According to r²SCAN+rVV10, the (311) surface plane of sulvanite Cu3S4V (remark: may be polar) has a surface energy per unit area of 0.84 J/m².